{"formula": "Al3Pd2", "sg": "P-3m1", "case": "unsupported (11-20) film with a thickness of 0.42 nm, made, 2-monolayer film, J ∥ [0001], 300 K", "xc": "RPBE on rescaled r2SCAN geometries", "remark": "not checked against measurements", "ballistic Landauer conductance per width [G₀/nm]": 5.56, "ballistic conductance per unit cross-sectional area [×10¹⁵ S/m²]": 1.01, "area-normalized ballistic conductance relative to bulk": 2.21, "electrical conductivity normalized to the bulk value for the same constant relaxation time": 1.44}
{"formula": "hafnium disilicide (HfSi2)", "sg": "Cmcm", "case": "unsupported (110) film with a thickness of 0.83 nm, made, 14-layer slab, Si-terminated on both sides, outermost Si–Si interlayer spacing 0.38 Å before relaxation, transport along [001] at 300 K", "xc": "RPBE on rescaled r2SCAN geometries", "remark": "not checked against measurements", "ballistic Landauer conductance per width [G₀/nm]": 4.67, "ballistic conductance per unit cross-sectional area [×10¹⁵ S/m²]": 0.433, "area-normalized ballistic conductance relative to bulk": 1.01, "electrical conductivity normalized to the bulk value for the same constant relaxation time": 0.655}
{"formula": "Ta2Si", "sg": "I4/mcm", "case": "free-standing 0.29 nm thick (110) film, 3 atomic layers, both faces Ta-terminated and cut 0.75 Å above the next Si layer, 300 K, current along [001]", "xc": "PBEsol on rescaled r2SCAN geometries", "remark": "not checked against measurements; the relaxation wasn't fully converged; functionals differ widely on its moments", "ballistic Landauer conductance per width [G₀/nm]": 4.48, "ballistic conductance per unit cross-sectional area [×10¹⁵ S/m²]": 1.20, "area-normalized ballistic conductance relative to bulk": 2.39, "electrical conductivity normalized to the bulk value for the same constant relaxation time": 2.14}
{"formula": "gold (Au)", "sg": "Fm-3m", "case": "unsupported (111) film with a thickness of 0.71 nm, made, slab of 3 atomic layers, ordered O adlayer (6.8 atoms/nm²) on the top surface, 300 K, transport along [1-21]", "xc": "RPBE on rescaled r2SCAN geometries", "remark": "not checked against measurements; partly reconstructed from the ideal cut", "ballistic Landauer conductance per width [G₀/nm]": 4.87, "ballistic conductance per unit cross-sectional area [×10¹⁵ S/m²]": 0.519, "area-normalized ballistic conductance relative to bulk": 0.621, "electrical conductivity normalized to the bulk value for the same constant relaxation time": 0.474, "ballistic conductance normalized to the clean-film value in the same crystallographic direction": 0.598}
{"formula": "osmium monosilicide (OsSi)", "sg": "Pm-3m", "case": "unsupported (110) film with a thickness of 3.95 nm, made, 19-monolayer film, J ∥ [001], 300 K", "xc": "PBEsol on rescaled r2SCAN geometries", "remark": "not checked against measurements", "ballistic conductance per unit width for a Fermi level shift of -0.2 eV [G₀/nm]": 27.7, "ballistic conductance per unit width for a Fermi level shift of -0.1 eV [G₀/nm]": 25.8, "ballistic conductance per unit width for a Fermi level shift of +0.1 eV [G₀/nm]": 25.1, "ballistic conductance per unit width for a Fermi level shift of +0.2 eV [G₀/nm]": 25.9}
{"formula": "tungsten monocarbide (WC)", "sg": "P-6m2", "case": "unsupported (0001) film with a thickness of 0.71 nm, made, conduction along [1-100] at 300 K, ordered array of 6.8 fluorine adatoms per nm² on the upper face of 5 atomic layers ending in tungsten on both sides", "xc": "PBEsol + non-self-consistent spin-orbit coupling on rescaled r2SCAN geometries", "remark": "not checked against measurements", "ballistic conductance per unit width for a Fermi level shift of -0.2 eV [G₀/nm]": 5.14, "ballistic conductance per unit width for a Fermi level shift of -0.1 eV [G₀/nm]": 5.24, "ballistic conductance per unit width for a Fermi level shift of +0.1 eV [G₀/nm]": 4.98, "ballistic conductance per unit width for a Fermi level shift of +0.2 eV [G₀/nm]": 4.87}
{"formula": "rhenium (Re)", "sg": "P63/mmc", "case": "unsupported (10-10) film with a thickness of 0.48 nm, made, 4-atomic-layer slab, Re termination on both sides, each cut 0.80 Å above the adjacent layer, 300 K, current ∥ [1-210]", "xc": "RPBE on rescaled r2SCAN geometries", "remark": "not checked against measurements", "ballistic Landauer conductance per width [G₀/nm]": 9.18, "ballistic conductance per unit cross-sectional area [×10¹⁵ S/m²]": 1.48, "area-normalized ballistic conductance relative to bulk": 1.34, "electrical conductivity normalized to the bulk value for the same constant relaxation time": 1.27}
{"formula": "cobalt metal (Co)", "sg": "P63/mmc", "case": "unsupported (0001) film with a thickness of 1.19 nm, made, slab of 6 atomic layers, ordered O adlayer (9.6 atoms/nm²) on the top surface, 300 K, transport along [11-20]", "xc": "RPBE on rescaled PBEsol geometries", "remark": "not checked against measurements", "ballistic Landauer conductance per width [G₀/nm]": 13.0, "ballistic conductance per unit cross-sectional area [×10¹⁵ S/m²]": 0.828, "area-normalized ballistic conductance relative to bulk": 0.777, "electrical conductivity normalized to the bulk value for the same constant relaxation time": 0.560, "majority-spin fraction of the ballistic conductance [%]": 39}
{"formula": "AlMo3", "sg": "Pm-3n", "case": "unsupported (100) film with a thickness of 1.18 nm, made, 9 atomic planes ending in Al/Mo at each surface, along whichever <100> direction in the film plane conducts better, 300 K", "xc": "r2SCAN", "remark": "not checked against measurements", "ballistic conductance per unit width for a Fermi level shift of -0.2 eV [G₀/nm]": 10.4, "ballistic conductance per unit width for a Fermi level shift of -0.1 eV [G₀/nm]": 12.0, "ballistic conductance per unit width for a Fermi level shift of +0.1 eV [G₀/nm]": 12.2, "ballistic conductance per unit width for a Fermi level shift of +0.2 eV [G₀/nm]": 12.0}
{"formula": "tungsten silicide (WSi2)", "sg": "I4/mmm", "case": "unsupported (110) film with a thickness of 1.14 nm, made, slab of 5 atomic layers, ordered N adlayer (5.6 atoms/nm²) on the top surface, 300 K, transport along [1-1-1]", "xc": "r2SCAN", "remark": "not checked against measurements", "ballistic conductance per unit width for a Fermi level shift of -0.2 eV [G₀/nm]": 6.91, "ballistic conductance per unit width for a Fermi level shift of -0.1 eV [G₀/nm]": 6.07, "ballistic conductance per unit width for a Fermi level shift of +0.1 eV [G₀/nm]": 5.75, "ballistic conductance per unit width for a Fermi level shift of +0.2 eV [G₀/nm]": 5.01}
{"formula": "AlOs", "sg": "Pm-3m", "case": "unsupported (100) film with a thickness of 1.95 nm, made, 13 atomic planes, both outermost planes Al, [011] transport at 300 K", "xc": "r2SCAN", "remark": "not checked against measurements", "ballistic Landauer conductance per width [G₀/nm]": 27.0, "ballistic conductance per unit cross-sectional area [×10¹⁵ S/m²]": 1.07, "area-normalized ballistic conductance relative to bulk": 0.792, "electrical conductivity normalized to the bulk value for the same constant relaxation time": 0.726}
{"formula": "titanium disilicide (TiSi2)", "sg": "Cmcm", "case": "unsupported (001) film with a thickness of 1.78 nm, made, 10-monolayer film, J ∥ [100], 300 K", "xc": "PBEsol on rescaled r2SCAN geometries", "remark": "not checked against measurements", "ballistic Landauer conductance per width [G₀/nm]": 6.60, "ballistic conductance per unit cross-sectional area [×10¹⁵ S/m²]": 0.289, "area-normalized ballistic conductance relative to bulk": 0.763, "electrical conductivity normalized to the bulk value for the same constant relaxation time": 0.669}
{"formula": "tantalum(III) nitride (TaN)", "sg": "Fm-3m", "case": "unsupported (111) film with a thickness of 1.91 nm, made, 15 atomic planes, both outermost planes Ta, [1-21] transport at 300 K", "xc": "r2SCAN", "remark": "not checked against measurements", "ballistic conductance per unit width for a Fermi level shift of -0.2 eV [G₀/nm]": 20.7, "ballistic conductance per unit width for a Fermi level shift of -0.1 eV [G₀/nm]": 21.8, "ballistic conductance per unit width for a Fermi level shift of +0.1 eV [G₀/nm]": 23.8, "ballistic conductance per unit width for a Fermi level shift of +0.2 eV [G₀/nm]": 24.3}
{"formula": "Ni2Si", "sg": "Pnma", "case": "free-standing 0.92 nm thick (010) film, 5 atomic layers, 300 K, current along [001]", "xc": "PBEsol on rescaled r2SCAN geometries", "remark": "not checked against measurements", "ballistic Landauer conductance per width [G₀/nm]": 7.04, "ballistic conductance per unit cross-sectional area [×10¹⁵ S/m²]": 0.591, "area-normalized ballistic conductance relative to bulk": 0.965, "electrical conductivity normalized to the bulk value for the same constant relaxation time": 0.679}
{"formula": "AlPt", "sg": "P213", "case": "unsupported (100) film with a thickness of 3.9 nm, made, 32 atomic layers, both surfaces Al/Pt-terminated and cut 0.92 Å above the next Al/Pt plane, T = 300 K, transport along the lower-conductivity in-plane <100> direction", "xc": "r2SCAN", "remark": "not checked against measurements", "ballistic Landauer conductance per width [G₀/nm]": 7.99, "ballistic conductance per unit cross-sectional area [×10¹⁵ S/m²]": 0.159, "area-normalized ballistic conductance relative to bulk": 0.784, "electrical conductivity normalized to the bulk value for the same constant relaxation time": 0.766}
{"formula": "Al3Ru2", "sg": "I4/mmm", "case": "unsupported (110) film with a thickness of 0.44 nm, made, 2-monolayer film, J ∥ [1-1-1], 300 K", "xc": "PBEsol on rescaled r2SCAN geometries", "remark": "not checked against measurements; functionals differ widely on its moments", "ballistic Landauer conductance per width [G₀/nm]": 3.36, "ballistic conductance per unit cross-sectional area [×10¹⁵ S/m²]": 0.599, "area-normalized ballistic conductance relative to bulk": 1.81, "electrical conductivity normalized to the bulk value for the same constant relaxation time": 1.38}
{"formula": "hafnium(III) nitride (HfN)", "sg": "Fm-3m", "case": "unsupported (100) film with a thickness of 0.68 nm, made, 3-monolayer film, J ∥ [011], 300 K", "xc": "RPBE on rescaled r2SCAN geometries", "remark": "not checked against measurements", "ballistic Landauer conductance per width [G₀/nm]": 8.37, "ballistic conductance per unit cross-sectional area [×10¹⁵ S/m²]": 0.949, "area-normalized ballistic conductance relative to bulk": 0.839, "electrical conductivity normalized to the bulk value for the same constant relaxation time": 0.692}
{"formula": "CuAl2", "sg": "I4/mcm", "case": "free-standing 1.1 nm thick (100) film, 11 atomic layers, both faces Al-terminated and cut 1.09 Å above the next Al layer, with 3.5 F atoms/nm² adsorbed in an ordered layer on the top face, 300 K, current along [010]", "xc": "PBEsol on rescaled r2SCAN geometries", "remark": "not checked against measurements; partly reconstructed from the ideal cut", "ballistic conductance per unit width for a Fermi level shift of -0.2 eV [G₀/nm]": 9.98, "ballistic conductance per unit width for a Fermi level shift of -0.1 eV [G₀/nm]": 10.4, "ballistic conductance per unit width for a Fermi level shift of +0.1 eV [G₀/nm]": 10.1, "ballistic conductance per unit width for a Fermi level shift of +0.2 eV [G₀/nm]": 10.2}
{"formula": "Nb3Al", "sg": "Pm-3n", "case": "free-standing 0.64 nm thick (110) film, 7 atomic layers, both faces Nb-terminated and cut 0.92 Å above the next Al layer, 300 K, current along [001]", "xc": "PBEsol on rescaled r2SCAN geometries", "remark": "not checked against measurements", "ballistic conductance per unit width for a Fermi level shift of -0.2 eV [G₀/nm]": 6.92, "ballistic conductance per unit width for a Fermi level shift of -0.1 eV [G₀/nm]": 4.84, "ballistic conductance per unit width for a Fermi level shift of +0.1 eV [G₀/nm]": 3.89, "ballistic conductance per unit width for a Fermi level shift of +0.2 eV [G₀/nm]": 4.36}
{"formula": "tantalum disilicide (TaSi2)", "sg": "P6222", "case": "unsupported (10-10) film with a thickness of 1.2 nm, made, 17-layer slab, Si-terminated on both sides, outermost Si–Si interlayer spacing 0.66 Å before relaxation, transport along [1-210] at 300 K", "xc": "r2SCAN", "remark": "not checked against measurements", "ballistic Landauer conductance per width [G₀/nm]": 4.04, "ballistic conductance per unit cross-sectional area [×10¹⁵ S/m²]": 0.262, "area-normalized ballistic conductance relative to bulk": 0.702, "electrical conductivity normalized to the bulk value for the same constant relaxation time": 0.379}
{"formula": "diplatinum silicide (Pt2Si)", "sg": "I4/mmm", "case": "unsupported (101) film with a thickness of 1.32 nm, made, 12-atomic-layer slab, both surfaces Pt-terminated, unrelaxed spacing of 0.82 Å to the subsurface Si layer, T = 300 K, transport along [1-1-1]", "xc": "PBEsol on rescaled r2SCAN geometries", "remark": "not checked against measurements", "ballistic Landauer conductance per width [G₀/nm]": 7.29, "ballistic conductance per unit cross-sectional area [×10¹⁵ S/m²]": 0.431, "area-normalized ballistic conductance relative to bulk": 0.530, "electrical conductivity normalized to the bulk value for the same constant relaxation time": 0.384}
{"formula": "Cu3Al", "sg": "Pmmn", "case": "free-standing 0.39 nm thick (010) film, with the a axis shorter than b, 3 atomic layers, both faces Al/Cu-terminated, 300 K, current along [100]", "xc": "r2SCAN", "remark": "not checked against measurements", "ballistic conductance per unit width for a Fermi level shift of -0.2 eV [G₀/nm]": 6.40, "ballistic conductance per unit width for a Fermi level shift of -0.1 eV [G₀/nm]": 6.54, "ballistic conductance per unit width for a Fermi level shift of +0.1 eV [G₀/nm]": 5.46, "ballistic conductance per unit width for a Fermi level shift of +0.2 eV [G₀/nm]": 3.95}
{"formula": "Nb", "sg": "Im-3m", "case": "free-standing 1.17 nm thick (110) film, 5 atomic layers, with 6.4 F atoms/nm² adsorbed in an ordered layer on the top face, 300 K, current along [001]", "xc": "RPBE on rescaled r2SCAN geometries", "remark": "not checked against measurements", "ballistic Landauer conductance per width [G₀/nm]": 21.2, "ballistic conductance per unit cross-sectional area [×10¹⁵ S/m²]": 1.39, "area-normalized ballistic conductance relative to bulk": 0.733, "electrical conductivity normalized to the bulk value for the same constant relaxation time": 0.603, "ballistic conductance normalized to the clean-film value in the same crystallographic direction": 0.854}
{"formula": "Mo3Si", "sg": "Pm-3n", "case": "free-standing 0.74 nm thick (111) film, 11 atomic layers, both faces Si-terminated, 300 K, current along [10-1]", "xc": "PBEsol on rescaled r2SCAN geometries", "remark": "not checked against measurements", "ballistic Landauer conductance per width [G₀/nm]": 3.24, "ballistic conductance per unit cross-sectional area [×10¹⁵ S/m²]": 0.341, "area-normalized ballistic conductance relative to bulk": 0.443, "electrical conductivity normalized to the bulk value for the same constant relaxation time": 0.112}
{"formula": "niobium monoarsenide (NbAs)", "sg": "I41md", "case": "unsupported (112) film with a thickness of 1.13 nm, made, [11-1] transport at 300 K, asymmetrically terminated film of 10 atomic planes, Nb-terminated top side decorated with ordered Cl adatoms at an areal density of 3.2 nm⁻²", "xc": "RPBE on rescaled r2SCAN geometries", "remark": "not checked against measurements; functionals differ widely on its moments; another spin state competes", "ballistic conductance per unit width for a Fermi level shift of -0.2 eV [G₀/nm]": 1.75, "ballistic conductance per unit width for a Fermi level shift of -0.1 eV [G₀/nm]": 2.65, "ballistic conductance per unit width for a Fermi level shift of +0.1 eV [G₀/nm]": 2.32, "ballistic conductance per unit width for a Fermi level shift of +0.2 eV [G₀/nm]": 2.92}
{"formula": "Al3Ti", "sg": "I4/mmm", "case": "free-standing 1.37 nm thick (112) film, D022 structure, 6 atomic layers, 300 K, current along [1-10]", "xc": "PBEsol on rescaled r2SCAN geometries", "remark": "not checked against measurements; functionals differ widely on its moments", "ballistic Landauer conductance per width [G₀/nm]": 6.53, "ballistic conductance per unit cross-sectional area [×10¹⁵ S/m²]": 0.369, "area-normalized ballistic conductance relative to bulk": 0.754, "electrical conductivity normalized to the bulk value for the same constant relaxation time": 0.355}
{"formula": "Ni", "sg": "Fm-3m", "case": "free-standing 0.49 nm thick (110) film, 4 atomic layers, 300 K, current along [001]", "xc": "PBEsol", "remark": "not checked against measurements", "ballistic Landauer conductance per width [G₀/nm]": 8.93, "ballistic conductance per unit cross-sectional area [×10¹⁵ S/m²]": 1.41, "area-normalized ballistic conductance relative to bulk": 0.729, "electrical conductivity normalized to the bulk value for the same constant relaxation time": 0.699, "majority-spin fraction of the ballistic conductance [%]": 34}
{"formula": "titanium (Ti)", "sg": "P63/mmc", "case": "unsupported (10-10) film with a thickness of 1.27 nm, made, 10-atomic-layer slab, Ti termination on both sides, each cut 0.85 Å above the adjacent layer, 300 K, current ∥ [1-210]", "xc": "PBEsol on rescaled r2SCAN geometries", "remark": "not checked against measurements; functionals differ widely on its moments", "ballistic Landauer conductance per width [G₀/nm]": 12.8, "ballistic conductance per unit cross-sectional area [×10¹⁵ S/m²]": 0.792, "area-normalized ballistic conductance relative to bulk": 1.21, "electrical conductivity normalized to the bulk value for the same constant relaxation time": 0.893, "majority-spin fraction of the ballistic conductance [%]": 57}
{"formula": "zirconium trialuminide (Al3Zr)", "sg": "I4/mmm", "case": "unsupported (110) film with a thickness of 0.42 nm, made, D0₂₃, 3 layers, double-sided Al termination, 300 K, conduction along [1-1-1]", "xc": "PBEsol + non-self-consistent spin-orbit coupling on rescaled r2SCAN geometries", "remark": "not checked against measurements; partly reconstructed from the ideal cut; very sensitive to the Fermi level", "ballistic Landauer conductance per width [G₀/nm]": 1.51, "ballistic conductance per unit cross-sectional area [×10¹⁵ S/m²]": 0.277, "area-normalized ballistic conductance relative to bulk": 0.880, "electrical conductivity normalized to the bulk value for the same constant relaxation time": 0.524}
{"formula": "MoSi2", "sg": "I4/mmm", "case": "free-standing 1.19 nm thick (101) film, 12 atomic layers, both faces Si-terminated and cut 0.99 Å above the next Mo layer, with 7.4 Cl atoms/nm² adsorbed in an ordered layer on the top face, 300 K, current along [1-1-1]", "xc": "r2SCAN", "remark": "not checked against measurements; the adsorbed atoms are so close that they probably repel and overlap", "ballistic Landauer conductance per width [G₀/nm]": 3.41, "ballistic conductance per unit cross-sectional area [×10¹⁵ S/m²]": 0.223, "area-normalized ballistic conductance relative to bulk": 1.65, "electrical conductivity normalized to the bulk value for the same constant relaxation time": 0.928, "ballistic conductance normalized to the clean-film value in the same crystallographic direction": 0.547}
{"formula": "iridium (Ir)", "sg": "Fm-3m", "case": "unsupported (111) film with a thickness of 3.11 nm, made, slab of 14 atomic layers, ordered F adlayer (7.8 atoms/nm²) on the top surface, 300 K, transport along [10-1]", "xc": "PBEsol on rescaled r2SCAN geometries", "remark": "not checked against measurements", "ballistic Landauer conductance per width [G₀/nm]": 59.9, "ballistic conductance per unit cross-sectional area [×10¹⁵ S/m²]": 1.50, "area-normalized ballistic conductance relative to bulk": 0.733, "electrical conductivity normalized to the bulk value for the same constant relaxation time": 0.549, "ballistic conductance normalized to the clean-film value in the same crystallographic direction": 0.853}
{"formula": "Al3Hf", "sg": "I4/mmm", "case": "free-standing 0.47 nm thick (112) film, D022 structure, 2 atomic layers, 300 K, current along [1-10]", "xc": "PBEsol + non-self-consistent spin-orbit coupling on rescaled r2SCAN geometries", "remark": "not checked against measurements", "ballistic Landauer conductance per width [G₀/nm]": 2.23, "ballistic conductance per unit cross-sectional area [×10¹⁵ S/m²]": 0.368, "area-normalized ballistic conductance relative to bulk": 0.807, "electrical conductivity normalized to the bulk value for the same constant relaxation time": 0.553}